First-principles data

With r²SCAN+rVV10, we obtain for the ligand transfer O* + SOBr2 → O-SOBr* + Br*, which hands Br to a top Mo atom (originally bonded to 6 O) on clean α-MoO3(010) surface (1.29 nm^2 surface supercell) (remark: the slab may be too thin) an equilibrium length of the newly formed Br-Mo bond in the optimized product structure of 2.44 Å and an equilibrium length of the newly formed S-O bond in the optimized product structure of 1.64 Å.